harmonic transition-state theory on optB88-vdW//rev-vdW-DF2 gives PF3(ads) → PF2(ads) + F(ads) on CoSi2(110) with mixed Co/Si termination (remark: the same calculation in rev-vdW-DF2 missed its lab check on barriers) a log10(kf/s⁻¹) at 200 °C of 3.4, a log10(kf/s⁻¹) at 300 °C of 5.0, a log10(kf/s⁻¹) at 400 °C of 6.1, a base-10 logarithm of the per-site reverse rate constant in s⁻¹ at 300 °C and unit coverages of 5.0 and a reactive sticking coefficient at 300 °C (log10) of -0.1. harmonic transition-state theory on rev-vdW-DF2 predicts that the decomposition of adsorbed SiBr3Cl to adsorbed SiBr3 and adsorbed Cl on the silicon-terminated (10-11) face of hexagonal MoSi2 (remark: this method missed its lab check on barriers; the surface itself rearranges) has a log10(kf/s⁻¹) at 200 °C of 4.2, a log10(kf/s⁻¹) at 300 °C of 5.7, a log10(kf/s⁻¹) at 400 °C of 6.8, a base-10 logarithm of the per-site reverse rate constant in s⁻¹ at 300 °C and unit coverages of -2.4 and a reactive sticking coefficient at 300 °C (log10) of -7.1. harmonic transition-state theory on rev-vdW-DF2 gives the reaction AlCl3* → AlCl2* + Cl* on Al-terminated RuAl(100) precovered with 1.9 tmm per nm² (1.07 nm² cell, tmm: trimethylenemethane) (remark: this method missed its lab check on clean surfaces' barriers; the saddle has no imaginary mode on a rigid slab; the saddle is mainly another motion than the bond's breaking; may be too fast, as any rise to the separated fragments isn't counted) a log10(kf/s⁻¹) at 200 °C of 1.5, a log10(kf/s⁻¹) at 300 °C of 3.4, a log10(kf/s⁻¹) at 400 °C of 4.8 and a log10 of the reactive uptake coefficient at 300 °C, excluding site blocking by the layer of 0.0. harmonic transition-state theory on RPBE//rev-vdW-DF2 predicts that the loss of one H atom from adsorbed CH2CO to the Cu(111) surface, leaving CHCO* and H* (remark: the reactant is unbound in this method, so this means little) has a log10(kf/s⁻¹) at 200 °C of 2.8, a log10(kf/s⁻¹) at 300 °C of 4.5 and a log10(kf/s⁻¹) at 400 °C of 5.7. harmonic transition-state theory on r2SCAN+rVV10//rev-vdW-DF2 gives the reaction Mo(N(CH3)2)4* → Mo(CH3NCH2)(N(CH3)2)3* + H* on Mo(110) precovered with 14.3 Al per nm² (1.75 nm² cell) (remark: the same calculation in rev-vdW-DF2 missed its lab check on clean surfaces' barriers; the barrier may be too high, as the path starts above the reactants' lowest state; may be too fast, as any rise to the separated fragments isn't counted) a log10(kf/s⁻¹) at 200 °C of 4.1, a log10(kf/s⁻¹) at 300 °C of 5.6, a log10(kf/s⁻¹) at 400 °C of 6.6 and a reactive sticking coefficient at 300 °C (log10) of -3.0. harmonic transition-state theory on rev-vdW-DF2 gives CC(O)CC(CF3)O* → CCCC(CF3)O* + O* on Al/Cu-terminated θ-CuAl2(101) (remark: this method missed its lab check on barriers; the surface itself rearranges) a log10(kf/s⁻¹) at 200 °C of 2.4, a log10(kf/s⁻¹) at 300 °C of 4.3, a log10(kf/s⁻¹) at 400 °C of 5.7 and a base-10 logarithm of the per-site reverse rate constant in s⁻¹ at 300 °C and unit coverages of -3.2. harmonic transition-state theory on RPBE//rev-vdW-DF2 predicts that Ir(CH2CHCH2)(CO)3* dissociation into Ir(CO)3* and CH2CHCH2* on Ir(111) with 5.6 preadsorbed NH per nm² (A = 1.61 nm²) (remark: a bond is so stretched that an adsorbate may be little more than its pieces; a ligand is bound by another atom than usual; the layer rearranges into a higher form than its reference, and a lower one may exist; an adsorbed state may be short-lived; the layer has a lower arrangement that the search missed; the barrier may be far too high, as the path may not begin at the reactant's lowest pose; the search may have missed a lower arrangement of the layer; the barrier may be far too high, as the top wasn't joined to the reactant; no saddle, as the path falls straight to the products; may be too fast, as any rise to the separated fragments isn't counted) has a log10(kf/s⁻¹) at 200 °C of 1.4, a log10(kf/s⁻¹) at 300 °C of 3.4 and a log10(kf/s⁻¹) at 400 °C of 4.7. harmonic transition-state theory on RPBE//rev-vdW-DF2 gives Rh(acac)3* → Rh(acac)2* + acac* on O-precovered Rh(211) (5.6 O/nm²) (1.78 nm² cell, acac: acetylacetonate) (remark: DFT didn't follow the whole path; may be too fast, as any rise to the separated fragments isn't counted; the reactant is unbound in this method, so this means little) a log10(kf/s⁻¹) at 200 °C of -1.7, a log10(kf/s⁻¹) at 300 °C of 1.1 and a log10(kf/s⁻¹) at 400 °C of 3.0.